First-principles data

With PBEsol on r2SCAN geometries, we obtain for Cd migration by the vacancy mechanism in RuSi in Pm-3m (on Si's site, paired with a vacancy of Si) (remark: not checked against measurements; activation energies built on it missed their lab check) a barrier to long-range 3D migration of 2.21 eV and a highest transition-state energy among the impurity hops, referenced to the ground-state impurity–vacancy complex of 2.21 eV.
With PBEsol on r2SCAN geometries, we obtain for Re diffusing interstitially in WSi2 (tungsten silicide) in I4/mmm (remark: not checked against measurements) an activation energy for migration within the (001) plane of 1.37 eV and a barrier to long-range 3D migration of 1.94 eV.
Calculations on Mo migration by the vacancy mechanism in TiSi2 in Cmcm (on Ti's site, paired with a vacancy of Ti, axes a < c < b) with RPBE on r2SCAN geometries (remark: not checked against measurements; activation energies built on it missed their lab check) yield an Em along [001] of 4.89 eV, an upper bound on the migration barrier within the (010) plane of 5.08 eV, an upper bound on the migration barrier for three-dimensional diffusion of 6.40 eV and a highest transition-state energy among the impurity hops, referenced to the ground-state impurity–vacancy complex of 4.91 eV.
With RPBE on r2SCAN geometries, we obtain for Mg migration by the interstitial mechanism in HfC in Fm-3m (remark: not checked against measurements) a barrier to long-range 3D migration of 1.49 eV and a dissolution energy of Mg at the rate-limiting saddle point (reference: bulk magnesium) of 9.20 eV.